First-principles data

We ran optB88-vdW//rev-vdW-DF2 on AlH2F adsorbed on Mo(110) (remark: the same calculation in rev-vdW-DF2 missed its lab check on binding energies; some starts fell apart, so it may be short-lived) and found that its ΔG of adsorption at 200 °C and a pressure of 10 Pa, harmonic adsorbate model is -1.67 eV, its ΔG of adsorption at 300 °C and a pressure of 10 Pa, harmonic adsorbate model is -1.43 eV and its ΔG of adsorption at 400 °C and a pressure of 10 Pa, harmonic adsorbate model is -1.18 eV.